First-principles data

1. cyclo[C(CH3)CCCHCH(O)] adsorbed on Ir(100): optB88-vdW//rev-vdW-DF2 (remark: the same calculation in rev-vdW-DF2 missed its lab check) reaction energy to form it from the gases CH4, H2O and H2 5.92 eV
2. co-substituted orthorhombic Hf0.5Zr0.5O2 (space group Pbcn, No. 60) with 6.25% Al occupancy of the cation sites and 3.12% F occupancy of the anion sites, 0 GPa, Hf15Zr15Al2O62F2 quasirandom supercell, single configuration: HSE06 on r²SCAN+rVV10 geometries (remark: not checked against measurements) energy referenced to the polar Pca21 structure 2.9 meV per formula unit
3. F-terminated α-Al2O3(0001) (10.2 F/nm²), ligand transfer F* + Ga(NMe2)3 → NMe2* + GaF(NMe2)2, which hands NMe2 to a top Al atom (originally bonded to 2 O and 2 F), lateral cell area of 1.37 nm²: rev-vdW-DF2//r²SCAN+rVV10 (remark: r2SCAN+rVV10 missed its lab check on barriers; a higher saddle may lie on the way; a lower path may exist; the saddle may be that of another motion; the starting site has a lower form) reaction barrier with respect to the adsorbed reactant 1.46 eV, ETS relative to the separated reactants -0.45 eV, reverse barrier from the adsorbed products 1.07 eV, overall activation barrier including product desorption (maximum energy increase from any state to a subsequent one) 1.97 eV
4. Mo(acac)2* + H* → Mo(acac)* + Hacac* on Mo(111), Hacac: acetylacetone (enol), acac: acetylacetonate: RPBE//rev-vdW-DF2 (remark: this method puts whole depositions too far uphill) reaction energy relative to isolated adsorbed species, without coadsorbate interactions 0.88 eV
5. AlN(10-10) bearing one F on each top Al and one H on each top N, with 4.3 × 10¹⁴ N cm⁻² replaced by 3 F each, lateral cell area of 0.93 nm²: RPBE//r²SCAN+rVV10 (remark: a rebuilt layer, which a real surface needn't reach) surface-modification-induced change in vacuum level relative to the electrostatic potential at the slab center 0.26 eV
6. diamond cubic elemental silicon (space group Fd-3m), (Zn_Si–Pt_Si) defect complex, charge -1, spin 1/2, about Cs symmetry, nucleus: Si with 4 Si at 2.35 to 2.36 Å, 5.9 Å from the atom with the most spin, mean of 2 alike: PBEsol on HSE06 geometries (remark: sensitive to the k-mesh; the isotropic part lacks core polarization) A_iso(²⁹Si) -19.9 MHz, ²⁹Si dipolar hyperfine coupling T (A∥ = a_iso + 2T) -1.56 MHz
7. gallium(III) arsenide (GaAs) (space group F-43m), ordered alloy with B substituting for 1 of 8 Ga atoms, charge-neutral Ga7BAs8 cell with F-43m symmetry, under [111] uniaxial tensile stress, remaining stresses zero: RPBE (remark: not checked against measurements; the structure may change to another form before the highest stress; the functionals may not fail in the same way; earlier instabilities weren't tested; the guest probably rearranges at a first, lower peak) ideal tensile strength (a later, higher peak of the true stress) 7.97 GPa
8. ordered Hf0.5Zr0.5O2 (space group Pc), (Ga_Hf–Al_Hf) defect complex, polar orthorhombic phase, Hf and Zr in alternate (001) planes, charge -1, spin 1/2, about C1 symmetry, nucleus: Zr with 7 O at 2.05 to 2.34 Å, 3.5 Å from the atom with the most spin: HSE06 (remark: this charge is never the stable one; the isotropic part is numerically unsure by about 3 MHz; the isotropic part lacks core polarization) ⁹¹Zr principal hyperfine coupling constant of smallest magnitude 2.35 MHz, ⁹¹Zr principal hyperfine coupling constant of intermediate magnitude 3.19 MHz, zirconium-91 principal hyperfine coupling (largest in magnitude) 3.57 MHz
9. copper dialuminide (CuAl2) (space group I4/mcm), Nb_Al: optB86b-vdW on r²SCAN geometries (remark: not checked against measurements) Nb impurity formation energy, referenced to bulk Nb and bulk Al 0.30 eV
10. interstitial O near the interface of amorphous HfO2 on amorphous In2O3, 2.4 Å into the amorphous HfO2 from interface 1, bonded to 1 Hf + 2 O at charge +2, bonded to 2 Hf + 2 In at charge -2: TASK (remark: one site in one model; a metastable level in HSE06; the defect moves or rebonds away from this site; the same calculation in HSE06 missed its lab check) (0/-1) charge transition level above the VBM of amorphous In2O3 1.10 eV
11. an O vacancy near the interface of amorphous La2O3 on amorphous HfO2, 1.3 Å into the amorphous HfO2 from interface 1, at a site bonded to 3 Hf + 1 La: HSE06 (remark: one site in one model; a nearby site is lower; a lower state of another sort isn't counted; includes a wider rearrangement of the stack; this method missed its lab check) Hubbard U of the defect level, U_eff, with q = 0 as the middle charge state 0.79 eV
12. RuSi (space group Pm-3m), in shear on (110) along [1-10], other stresses relaxed: r2SCAN small-strain shear modulus 198 GPa
13. an extra Br atom in amorphous WSi2, in one cell, at the highest saddle of the easiest endless path, with nearby atoms Si 2.40, W 2.48, Si 2.50, Si 2.57, Si 2.72 Å away: r2SCAN (remark: a learned potential made the glass) Bader effective charge of Br -0.69 e, approximate partial volume of Br 33.9 Å^3, displacement of the most displaced host atom (Si) 1.50 Å
14. α-quartz SiO2(10-10) surface with 7.6 vicinal Si-OH groups per nm², etch step (*O)3SiF + HF(g) + NH3(g) → (*O)2SiF2 + *OH + NH3(g) (HF breaking the Si-O back bond, with NH3 as the proton's relay), periodic slab with a lateral area of 1.31 nm²: RPBE//r²SCAN+rVV10 (remark: not checked against measurements; a proton is already shared or passed in the adsorbed state; the reference surface relaxed to a lower form) ΔE_ads of the co-adsorbed reactant pair (negative if favorable) -1.26 eV
15. β-Si3N4(0001) surface with 6.0 NH2 and 6.0 NH groups per nm², etch step (*N)2SiF2 + HF(g) + HF(g) → (*N)SiF3 + *NH + HF(g) (HF breaking the Si-N back bond, with a second HF as the proton's relay; once the site has reacted with 1 HF; the site also has a dative bond to *NH2), lateral cell area of 1.50 nm²: rev-vdW-DF2//r²SCAN+rVV10 (remark: r2SCAN+rVV10 missed its lab check on barriers; a barrierless path may exist; a higher saddle may lie on the way; a lower path may exist; the saddle covers only a later part of the step; the saddle covers only part of the step) reverse barrier from the adsorbed products 0.62 eV
16. alpha-gallium(III) nitride, (V_N–Sc_Ga) defect complex, charge -1, spin 1, about Cs symmetry, nucleus: N with 4 Ga at 1.94 to 2.00 Å, 3.14 Å from the atom with the most spin: r²SCAN on HSE06 geometries (remark: the ground state is unsure) e²Qq/h (¹⁴N) 0.36 MHz, net unpaired spin inside the atomic Voronoi polyhedron 0.088 electrons